Calculated properties

PBE run on Mn(110) (Fm3̄m, no. 225), 13.5 Å slab (remark: doubtful) finished: workfunction = 4.43 eV [experiment: Mn (I-43m): work function = 4.1 eV (photoelectric)]